First-principles data

We ran LDA on Pd3In2Sn3 in R-3m (at 20 GPa) and found that its DOS near E_F (about ±0.2 eV) is 0.362 states/eV per atom.
We ran HSE06 on IrPdBaSi₂ in I4̄m2, no. 119 and found that its calculated bandgap energy is 0.00 eV.
When Ru₈W in I4/mmm, no. 139 is calculated with BEEF-vdW, the volume is 14.2 Å^3/atom.
When AlGa₃N₃P in R3m, no. 160 (ordering with Cm symmetry, 50% of pairs unlike) is calculated with r²SCAN, the lattice parameter a is 6.683 Å, the c-axis lattice parameter is 8.168 Å, the crystallographic density D_x is 4.866 g cm⁻³ and the mean NN distance is 1.998 Å.